## one Ti atom on free-standing monolayer 1T-PtS2 with two S vacancies, one in each face and as close as they can be
r2SCAN+rVV10 results
remark: not checked against measurements; may not be converged; the empty opening is metastable; a lower state that displaces an atom of the sheet isn't counted
barrier to pass through the sheet from its deepest site: 0.47 eV

## one Fe atom on free-standing monolayer 1T-SnS2 with two S vacancies, one in each face and as close as they can be
rev-vdW-DF2 on r2SCAN+rVV10 geometries results
remark: not checked against measurements; assumes that the spin changes freely; a lower state that displaces an atom of the sheet isn't counted
barrier to pass through the sheet from its deepest site: 1.78 eV